Simulation summary

Crystal, Symmetry, System, Method, Remark, Volume [Å3/atom]
trigonal V₆Ta₄GeSi, "P3̄m1, No. 164", +2% equibiaxial strain in (0001), GGA-PBEsol, -, 14.8
cubic Bi₃Ga₄N, "Pm3̄m, No. 221", -, GGA-PBEsol, -, 22.6
Co3IrGe4, C2/m, -, HSE12s, -, 13.6
tetragonal GaNi₂Co, "P4/mmm, No. 123", -, PET-OMat-S (machine-learned potential), -, 11.5
monoclinic Ge₆Se₅Te, "C2/m, No. 12", -, PET-OMat-S (machine-learned potential), -, 24.0
Zr2SiC, P63/mmc, -, r²SCAN, -, 16.2
NaFeAlH6, P312, -, HSE, -, 9.0
tetragonal Cd₂CoMn, "P4/mmm, No. 123", -, GGA-PBEsol, -, 15.6
triclinic HgZn₅S₆, "P1, No. 1", -, r²SCAN, -, 18.6
CuGe2P3, Cc, -, PET-MAD-S 1.6 (machine-learned potential), -, 19.2
trigonal BeCaNH, "P3m1, No. 156", -, SevenNet-0 (machine-learned potential), -, 10.3
FeNiSb, P-62m, -, BEEF-vdW, not the ground state, 15.5
tetragonal Al₇PSb₆, "I4̄m2, No. 119", uniaxially strained by +0.5% along [100], PET-MAD-S 1.6+D3(BJ) (machine-learned potential), -, 27.7
orthorhombic BiSnIn, "Pnma, No. 62", +1.5% equibiaxial strain in (010), MACE-MPA-0 (machine-learned potential), -, 30.6
tetragonal ZnHg₂CdTe₄, "I4̄, No. 82", +0.8% equibiaxial strain in (001), SOGGA, -, 32.4
cubic AuHf₃N, "Pm3̄m, No. 221", -, OFR2, -, 16.5